[rVV10] C4H10Br2AuN10 in P-1: energy of formation = -0.03 eV per atom